Computed values

Q: What does HSE06 (relaxed in HSE06) give for interstitial F in amorphous InGaZnO4 (at a site where it rests at charge -1 as a fluoride ion, with F bonded to Zn at 2.07 Å, Zn at 2.10 Å, Zn at 2.11 Å, Fermi level at the conduction band minimum, against ½F2) (remark: a learned potential made the glass; not checked against measurements; one site in one model; includes a lasting rearrangement of the glass)?
A: The formation energy (charge -1) is -3.16 eV.